First-principles data

amorphous Al2O3 surface with an OH density of 7.2 nm⁻², reaction O-H* + GeH4 → O-GeH3* + H2, surface cell area 1.11 nm²
functional: HSE06-D3(BJ)//r2SCAN+rVV10
remark: not checked against measurements; one patch of a glass that a learned potential made; other bonds change too; the slab has a lower form
reaction energy from the separated reactants to the adsorbed products: -0.29 eV
ΔE, separated reactants → separated products: -0.19 eV
desorption energy E_des of the gas-phase product: 0.10 eV

monolayer Ga2S3 in the α-In2Se3 structure, +2% equibiaxial strain, relaxation seeded with a polar structure, top/bottom metal coordination 6/4
functional: PBEsol with spin-orbit coupling
remark: not checked against measurements
VB maximum at 0.36 of the Γ-to-M segment (upper vacuum level set to zero): -6.905 eV
CBM energy at the Γ point referenced to the top-surface vacuum level: -5.339 eV

low-density amorphous structure of InGaZnO4 at 5.53 grams per cubic centimetre, Ga atom (neighbours O at 1.84, 1.87 and 1.87 Å; nearest metal Zn at 2.56 Å; 2.09 Å from the defect) with the most spin in its sphere at an O vacancy (charge +1; the missing O was bonded to 2 Ga and 2 Zn; nearest metals Zn at 1.8 Å, Ga at 2.1 Å, Ga at 2.4 Å, Zn at 2.6 Å and Ga at 3.1 Å)
functional: LAK on r2SCAN geometries
remark: a learned potential made the glass; this form is never the stable one in HSE06
site-projected s spin magnetisation (PAW sphere): 0.076 electrons
spin-up minus spin-down p occupancy of the atom's PAW sphere: 0.102 electrons
n_d↑ − n_d↓ in the atom's PAW sphere: 0.012 electrons

polar orthorhombic (Pca21) Hf0.5Zr0.5O2 with Mg on 3.12% of the cation sites and compensating vacancies on 1.56% of the O sites, stress-free, one quasi-random Zr16Hf15MgO63 cell, uniform polarization reversal through the tetragonal structure
functional: PBEsol
remark: the same calculation in r2SCAN+rVV10 missed its lab check; real films switch at far lower fields
intrinsic E_c from the steepest slope of the path (forward): 11.1 MV/cm
theoretical intrinsic coercivity from the steepest slope of the polarization-reversal path, backward: 9.9 MV/cm

amorphous indium gallium zinc oxide with an atomic ratio of In:Ga:Zn = 5:1:3, O atom (neighbours Ga at 1.84 Å (which has 4 O), In at 2.18 Å (6 O), In at 2.20 Å (6 O), Zn at 2.21 Å (4 O)), defect-free quenched configuration #1, spectral broadening 1 eV, measured ZnO peak used as the energy calibration standard
functional: LAK with a full core hole on r2SCAN geometries
remark: such values missed their lab check; a learned potential made the glass
onset energy of the oxygen K-edge NEXAFS spectrum at the 0.25 Mb level: 532.40 eV
normalized first moment of the O K-edge XAS spectrum over 528–548 eV: 538.28 eV
oxygen K-edge absorption peak energy (1st of 2 peaks): 534.6 eV
energy of the 2nd of 2 maxima in the oxygen K-edge X-ray absorption spectrum: 539.6 eV

aqueous [Fe(CH4N2S)(H2O)5]³⁺, octahedral, sextet, ligand bound by 1 S; ligand, in any protonation state: thiourea
functional: B3LYP-D4/C-PCM with no outer waters
bond length between Fe and the ligand S atom: 2.353 Å
shortest iron–water bond length: 2.055 Å
largest Fe–O_w bond distance: 2.132 Å

Al(N(CH3)2)Cl_ads → Al(N(CH3)2)_ads + Cl_ads on Al3Ti(110) (Al termination)
functional: optB88-vdW//rev-vdW-DF2
remark: the same calculation in rev-vdW-DF2 missed its lab check; the top lies below the separated reactants or products
forward barrier E_a,fwd, referenced to the adsorbed reactant: 0.86 eV

amorphous indium gallium zinc oxide with an atomic ratio of In:Ga:Zn = 2:3:1, In atom (bonded to 5 O and 1 H; to 6 O without the defect; 2.08 Å from the defect) at an O vacancy holding one H (charge -1; as H on metal; the missing O was bonded to 2 In, 1 Ga and 1 Zn; nearest metals In at 1.5 Å, In at 1.8 Å, In at 2.6 Å, In at 2.8 Å and Ga at 3.4 Å)
functional: HSE06 on r2SCAN geometries
remark: such values missed their lab check, which had only other elements; a learned potential made the glass; metals trap two of the electrons, and in HSE06 such forms are almost never as stable as charge +1
QCC C_Q for In-115: 224 MHz

Hf0.25Zr0.75O2 with the tetragonal P42/nmc structure, unstressed, disorder represented by a single Zr24Hf8O64 quasirandom cell
functional: r²SCAN
theoretical electronic band gap: 4.71 eV

oxygen vacancy (V_O) close to the interface between amorphous Al2O3 and amorphous InGaZnO4, 1.4 Å into the amorphous Al2O3 from interface 2, total charge 0, reaction: the O vacancy + H2 → 2 H on its cations
functional: r2SCAN+rVV10
remark: one path at one site in one model; not checked against measurements
energy of the reaction-path starting point relative to the neutral site and H2 at infinite separation: 0.12 eV
transition-state energy, E_TS, with the bare neutral site and H2 in the gas phase as the energy zero: 1.41 eV
final-state energy relative to the isolated neutral site and gas-phase H2: -0.52 eV

self-trapped holes (a peroxide at charge +2) in amorphous In-Ga oxide (In:Ga = 1:1), mean over sites at the top of the valence band, Fermi level at the conduction band minimum, against the perfect film
functional: HSE06 (relaxed in HSE06)
remark: a learned potential made the glass; not checked against measurements, and a related check on crystals missed
formation energy in charge state +2: 3.25 eV
formation energy in charge state +1: 1.89 eV

third transition state in the aqueous cleavage of the B-O bond of B(OH)F-OSi(OH)3 (a cluster model of borosilicate glass) by acid hydrolysis with H3O⁺, 3 further explicit waters, etchant at 1 mol/L, associative path; at this point: B-O breaks
functional: ωB97M-V/SMD//B3LYP-D4
Wiberg bond order (WBO) of the boron–oxygen bond to the leaving group: 0.31
IAO partial charge of the central B: 1.01 e
net atomic charge of the leaving O from IAO population analysis: -0.81 e

wurtzite BeO [P63mc], interstitial H, in its lowest form at each charge
functional: DD-r2SCAN
remark: not checked against measurements
ΔV_rel (q = +1, E_F = E_V): 4.4 Å^3
relaxation volume for q = +1, E_F at the CBM: 12.6 Å^3
dE_f/dε_∥ ((001) biaxial strain, tension positive, charge state +1, E_F = E_VBM): -22 meV/%
strain derivative of the defect formation energy under uniaxial tension along [100], charge state +1, Fermi level at the VBM: -8 meV/%

amorphous indium gallium zinc oxide with an atomic ratio of In:Ga:Zn = 2:1:1, In atom (bonded to 5 O at 2.04 to 2.36 Å), defect-free quenched configuration #4
functional: r2SCAN with semicore states
remark: such values missed their lab check, which had only other elements; a learned potential made the glass
QCC C_Q for In-115: -357 MHz

conversion of adsorbed Mo(NH)Br3 to adsorbed Mo(HBr)NBr2 on Mo/N-terminated β-Mo2N(001)
functional: RPBE//rev-vdW-DF2
remark: the program warned about an electronic state
forward barrier E_a,fwd, referenced to the adsorbed reactant: 2.14 eV

α-titanium, diffusion of the Ag_{Ti}-V_{Ti} complex, path: the lowest for long-range travel within one plane
functional: RPBE
migration barrier E_m: 0.66 eV

rhombohedral BTO, C_{i} defect
functional: r²SCAN
remark: the spin is unsure; a lower state may be missing
N_unpaired (q = +4): 0.0
N_unpaired (q = +2): 0.0
N_unpaired (q = -1): 1
N_unpaired (q = -2): 0.0
local magnetic moment on the C atom in charge state -1, within its PAW sphere: 0.25 μB

a Si dangling bond (backed by two Ge and one Si) near the interface of HfO2/SiO2 on Si0.75Ge0.25(001) strained to Si, 0.6 Å into the Si0.75Ge0.25 from interface 4, the lower (001) face of Si0.75Ge0.25 against SiO2, total charge 0, reaction: Si• + NH3 → Si-NH2 + H
functional: HSE06
remark: one path at one site in one model; the bonds that change differ from those named; the released atom ends up bonded, not free; not checked against measurements
E_a (forward): 1.36 eV
E_a,rev: 0.50 eV
ΔE_rxn: 0.86 eV

amorphous SiO2 (OH/Si = 1/6, modeled as Si36O75H6), one He atom, diffusion bottleneck of a single cell, in an Si7O7 ring, centered 2.19 Å from the closest atom of the guest-free glass, closest contact d(He–O) = 2.42 Å
functional: rev-vdW-DF2 on r2SCAN+rVV10 geometries
remark: not checked against measurements; the glass is a bond-switching model
percolation barrier for permeation through the glass, measured from the free gas: 0.19 eV
activation energy for diffusion, from the most stable site to the top of the easiest path through the glass: 0.25 eV

clean W(110), Si atom (bonded to 2 H and N, and to 2 W of the surface; one of 2 alike) of intact adsorbed trisilylamine, at a coverage of 0.88/nm²
functional: r2SCAN ΔSCF on r2SCAN+rVV10 geometries
remark: not checked against measurements; partly dissociated, with a bond stretched by over 18%; at best metastable, as a reacted form is lower
Si 2p3/2 XPS chemical shift vs. Si bonded to 3 H and N in the free SiH3(NSi2H6) molecule, corrected by adding the work function of the surface without the adsorbate: -1.64 eV
initial-state part of the Si 2p3/2 shift (relative to Si bonded to 3 H and N in gaseous SiH3(NSi2H6), after adding the adsorbate-free surface's work function): 1.41 eV
final-state (screening) part of the Si 2p3/2 shift (relative to Si bonded to 3 H and N in gaseous SiH3(NSi2H6), after adding the adsorbate-free surface's work function): -3.05 eV

hydroxylated monoclinic ZrO2(-111), with 4.5 bridging OH per nm², MoO2Cl2 adsorbed on a full inhibitor layer of butanethiol (bound by BuSH + OH* → C4H9S* + H2O; 3.0 per nm²), less one molecule per cell,, 1.33 nm² cell
functional: HSE06-D3(BJ)//r2SCAN+rVV10
remark: not checked against measurements
adsorption energy for molecular (undissociated) adsorption, negative if favorable: -2.61 eV

SiO2 on Si0.5Ge0.5(001) strained to Si, Si atom (bonded to 1 H at 1.46 Å, 1 O at 1.64 Å, 1 Si at 2.34 Å and 1 Ge at 2.36 Å; 0.7 Å into the Si0.5Ge0.5 from the interface) in a stack
functional: HSE06 ΔSCF
remark: atoms' shifts narrowly missed their lab check; one small model of the interface; the alloy is an ordered stand-in; the frozen core made Si's shifts 12% too large in test molecules
Si 2p binding energy shift relative to the average inside the Si0.5Ge0.5 layer: 0.91 eV

net deposition reaction MoCl5 (g) + 13⁄12 Si3H8 (g) -> MoSi2 (s) + 5⁄4 SiCl4 (g) + 13⁄3 H2 (g)
functional: optB88-vdW//rev-vdW-DF2
remark: this method missed its lab check, putting depositions too far uphill
ZPE-uncorrected reaction energy (electronic energies only): -4.64 eV
ΔG_rxn (200 °C, each gas at 1 bar): -6.18 eV
ΔG_rxn (300 °C, each gas at 1 bar): -6.46 eV
ΔG_rxn (400 °C, each gas at 1 bar): -6.75 eV

vacant O site with 2 of the surrounding O atoms replaced by 2 N near the SiO2/InGaZnO4 interface (both amorphous, model 2), 1.2 Å into the a-InGaZnO4 from interface 1
functional: HSE06
remark: one site in one model; this method missed its lab check
isotropic part of the 14N hyperfine tensor at the atom with the largest spin, charge state +3: 32.2 MHz

SiO2 on (001) silicon, Si dangling bond (backed by three Si, a centre of the Pb family) near the interface, 0.9 Å into the Si from interface 1, total charge +1, reaction: Si-H + H on an anion → bare Si + H2
functional: r²SCAN
remark: one path at one site in one model; the H2 is bound to the site; may include a change elsewhere in the stack; the reactants have a lower arrangement; only H's modes are counted; the same calculation in HSE06 missed its lab check
ZPE correction to the forward barrier (H): -0.170 eV
zero-point energy of the transition state minus that of the reactant state, with deuterium: -0.120 eV
zero-point contribution to the barrier of the back reaction with hydrogen: -0.017 eV
ΔE_ZPE,rev (D): -0.012 eV
zero-point energy correction to the reaction energy, with hydrogen: -0.153 eV
zero-point vibrational energy (ZPVE) correction to the energy of reaction, deuterium case: -0.108 eV

Q³ α-cristobalite SiO2(101) surface (4.9 SiOH nm⁻²), band of the skeletal bend at N bonded to two C and Si (mixed with the skeletal bend at Si bonded to two C, N and O; one mode per cell) at the reacting site after the step O-H* + SiMe2(NMe2)2 → O-SiMe2(NMe2)* + HNMe2, 1.6 nm² surface cell
functional: r2SCAN+rVV10
remark: the product may have lower forms; less sure, as it couples to atoms that were held
relative contribution of the named vibration to the band: 39 %

coherent epitaxial Ta film on Ti(0001)
functional: rev-vdW-DF2
remark: the same calculation in r2SCAN+rVV10 missed its lab check on wetting; the slab's magnetism may be an artefact
ΔE per atom for adding monolayer 1 from unstrained bulk metal (< 0 for wetting): 0.33 eV
differential formation energy per atom of monolayer 2 (reference: unstrained bulk metal): 0.08 eV
surface energy change Δγ at 1 ML, with the film metal referenced to its bulk: 0.72 J/m2
−E_ads per atom for the first monolayer, relative to free atoms (positive = bound): 7.92 eV
overlayer-to-subsurface energy difference per atom, E_sub − E_surf, for the first ML capped by one substrate layer: -0.15 eV

excess hydrogen atom in a-Pd80Si20, in one cell, at the most stable site, with nearby atoms Pd 1.75, Pd 1.90, Pd 2.04, Pd 2.19, Pd 2.23 Å away
functional: r²SCAN
remark: a learned potential made the glass
QTAIM charge on H: -0.09 e
approx. partial volume V_H: 2.6 Å^3
max. host atom displacement (Pd moves most): 0.08 Å

the gas-phase dissociative ionization e⁻ + Hf(SiMe3)Cl3 → HfCl3⁺ + SiMe3 + 2 e⁻
functional: PBE0-D3(BJ)//ωB97X-D3(BJ)
remark: not checked against measurements
0 K thermochemical limit for the reaction: 10.40 eV

amorphous In-Zn mixed oxide with a molar In-to-Zn ratio of 2:1, In atom (bonded to 6 O at 2.12 to 2.43 Å), defect-free quenched configuration #2
functional: r2SCAN with semicore states
remark: such values missed their lab check, which had only other elements; a learned potential made the glass
QCC C_Q for In-115: 314 MHz

amorphous Ta2O5, reaction Ta-O + H2O → Ta-OH + H-O of one molecule with one Ta-O bond, at one 2.05 Å bond picked as typical, with the attacked Ta bonded to 6 O, and the leaving O to 3 Ta at angles of 108° and 124° to the bond
functional: r2SCAN on r2SCAN+rVV10 geometries
remark: barely checked against measurements; a learned potential made the glass; other bonds change too; probably about 0.2 eV too low, to judge by coupled cluster on molecules; the search is unsure in glasses with a metal; the attacked bond doesn't fully break; a higher saddle may lie on the way
relative TS energy ΔE_TS (w.r.t. the gas-phase reactant and guest-free glass): 1.33 eV
E_a (from the molecule's lowest state next to the bond): 0.87 eV

CH2C(O)CHC(CH2)O/Pt(111)
functional: r2SCAN+rVV10//rev-vdW-DF2
remark: the same calculation in rev-vdW-DF2 missed its lab check
ΔE_form with CH4, H2O and H2 gases as the energy reference: 5.65 eV